We ran VASP (mBJ) on 20 µm of 3C-AlGa3N4, doped to 4e15 cm⁻³ and found that its breakdown voltage is 4060 V, its log10 of the tunnelling current at breakdown is -16.2 A/cm², its field at which electrons ionise 10⁴ times per cm is 3.87 MV/cm, its electrons' drift velocity at breakdown is 0.879 10⁷ cm/s and its holes' ionisation threshold is 4.74 eV.
We ran VASP (mBJ) on 4H-B4AsP3 (thickness 20 µm, doping 7e15 cm⁻³) and found that its breakdown voltage is 670 V, its peak field at breakdown is 1.31 MV/cm and its field at which electrons ionise 10⁴ times per cm is 1.47 MV/cm.
When AlGa3P4 with a thickness of 2.5 µm and a doping concentration of 8 × 10¹⁵ cm⁻³ is calculated with diode avalanche simulation with ionisation coefficients from HSE06-matched PBE bands and PBE phonons, the breakdown voltage is 112 V.
We ran VASP (mBJ) on a 20 µm thick 2H-GaN layer with a doping concentration of 3.7 × 10¹⁵ cm⁻³ and found that its breakdown voltage is 3490 V and its peak field at breakdown is 2.47 MV/cm.
When a 20-µm-thick 3C-AlGaN2 drift layer with a doping concentration of 2.8 × 10¹⁶ cm⁻³ is calculated with Quantum ESPRESSO (PBE), the breakdown voltage is 662 V, the log10 of the tunnelling current at breakdown is -4.91 A/cm², the electrons' drift velocity at breakdown is 0.976 10⁷ cm/s and the holes' ionisation threshold is 3.75 eV.
When a 3-µm-thick 2H-AlN drift layer doped to 1 × 10¹⁶ cm⁻³ is calculated with VASP (PBE), the breakdown voltage is 1630 V, the peak field at breakdown is 5.74 MV/cm, the log10 of the tunnelling current at breakdown is -4.98 A/cm² and the electrons' drift velocity at breakdown is 0.844 10⁷ cm/s.
When an AlGaAs2 layer with thickness d = 0.5 µm and doping N = 5·10¹⁶ cm⁻³ is calculated with VASP (mBJ), the breakdown voltage is 21.6 V, the log10 of the tunnelling current at breakdown is -19.8 A/cm², the electrons' ionisation threshold is 3.13 eV and the electrons' drift velocity at breakdown is 0.558 10⁷ cm/s.
When AlGaSb2 with a thickness of 1.15 µm and a doping concentration of 1 × 10¹⁵ cm⁻³ is calculated with VASP (PBE), the breakdown voltage is 21.3 V, the log10 of the tunnelling current at breakdown is -1.55 A/cm², the electrons' drift velocity at breakdown is 0.462 10⁷ cm/s and the field at which holes ionise 10⁴ times per cm is 0.176 MV/cm.
We ran VASP (PBE) on 4H-BN (thickness 10 µm, doping 2e15 cm⁻³) and found that its breakdown voltage is 4750 V, its peak field at breakdown is 5.01 MV/cm and its holes' ionisation threshold is 7.13 eV.
We ran Quantum ESPRESSO (PBE) on 20 µm of 3C-C, doped to 5e15 cm⁻³ and found that its breakdown voltage is 2270 V, its electrons' drift velocity at breakdown is 1.70 10⁷ cm/s and its holes' ionisation threshold is 6.30 eV.
When GaP with a thickness of 1 µm and a doping concentration of 1 × 10¹⁵ cm⁻³ is calculated with VASP (mBJ), the breakdown voltage is 54.2 V, the electrons' ionisation threshold is 3.45 eV, the electrons' drift velocity at breakdown is 0.666 10⁷ cm/s and the field at which holes ionise 10⁴ times per cm is 0.505 MV/cm.
When AlGa3As4 with a thickness of 0.95 µm and a doping concentration of 1 × 10¹⁵ cm⁻³ is calculated with VASP (mBJ), the breakdown voltage is 35.9 V, the electrons' drift velocity at breakdown is 0.491 10⁷ cm/s and the field at which holes ionise 10⁴ times per cm is 0.391 MV/cm.
We ran diode avalanche simulation with ionisation coefficients from HSE06-matched PBE bands and PBE phonons on Al3InP4 with a thickness of 0.66 µm and a doping concentration of 1 × 10¹⁵ cm⁻³ and found that its breakdown voltage is 46.9 V.
When AlGa3As2P2 with a thickness of 1.6 µm and a doping concentration of 1 × 10¹⁵ cm⁻³ is calculated with VASP (PBE), the breakdown voltage is 61.1 V, the log10 of the tunnelling current at breakdown is -18.6 A/cm² and the electrons' ionisation threshold is 2.57 eV.
We ran VASP (mBJ) on 0.8 µm of GaAs, doped to 1e15 cm⁻³ and found that its breakdown voltage is 27.4 V, its electrons' ionisation threshold is 2.98 eV and its electrons' drift velocity at breakdown is 0.498 10⁷ cm/s.
When Ga2AsP with a thickness of 0.92 µm and a doping concentration of 1 × 10¹⁵ cm⁻³ is calculated with VASP (mBJ), the breakdown voltage is 43.7 V, the electrons' drift velocity at breakdown is 0.570 10⁷ cm/s and the field at which holes ionise 10⁴ times per cm is 0.468 MV/cm.
We ran diode avalanche simulation with ionisation coefficients from HSE06-matched PBE bands and PBE phonons on Ga4As3P with a thickness of 0.65 µm and a doping concentration of 1 × 10¹⁵ cm⁻³ and found that its breakdown voltage is 25.9 V.
We ran VASP (PBE) on Ga3InP4 with a thickness of 0.66 µm and a doping concentration of 1 × 10¹⁵ cm⁻³ and found that its breakdown voltage is 31.4 V, its log10 of the tunnelling current at breakdown is -12 A/cm² and its field at which holes ionise 10⁴ times per cm is 0.428 MV/cm.
We ran VASP (mBJ) on 1.12 µm of Al2Ga2As3Sb, doped to 1e15 cm⁻³ and found that its breakdown voltage is 40.8 V, its electrons' ionisation threshold is 2.75 eV and its electrons' drift velocity at breakdown is 0.472 10⁷ cm/s.
When In4AsP3 with a thickness of 1.7 µm and a doping concentration of 1 × 10¹⁵ cm⁻³ is calculated with diode avalanche simulation with ionisation coefficients from HSE06-matched PBE bands and PBE phonons, the breakdown voltage is 67.3 V.
We ran VASP (mBJ) on 1 µm of InP, doped to 1e15 cm⁻³ and found that its breakdown voltage is 49.3 V, its log10 of the tunnelling current at breakdown is -18.6 A/cm² and its field at which holes ionise 10⁴ times per cm is 0.437 MV/cm.
When 0.6 µm of Al3GaAs4, doped to 1e15 cm⁻³ is calculated with diode avalanche simulation with ionisation coefficients from HSE06-matched PBE bands and PBE phonons, the breakdown voltage is 27.6 V.
When AlGaIn2As3P with a thickness of 1.05 µm and a doping concentration of 1 × 10¹⁵ cm⁻³ is calculated with VASP (PBE), the breakdown voltage is 33.2 V, the log10 of the tunnelling current at breakdown is 3.87 A/cm², the electrons' ionisation threshold is 2.44 eV and the electrons' drift velocity at breakdown is 0.524 10⁷ cm/s.
We ran PBE bands corrected to HSE06 with PBE electron-phonon scattering, in energy-diffusion and device equations on 20 µm of 2H-Al3GaN4, doped to 4e15 cm⁻³ and found that its breakdown voltage is 8180 V and its peak field at breakdown is 4.95 MV/cm.